GFN1-xTB (tight binding) gives Ga2Al3P3As2 (No. 160) (biaxially strained by -1% in the (0001) plane) a strain-induced change in total energy of 1.994 meV per atom and a direction-averaged in-plane stress σip (positive for tension) of -1.487 GPa.
OFR2 gives ordered In0.2Al0.8P (No. 160) a calculated band gap of 1.2 eV.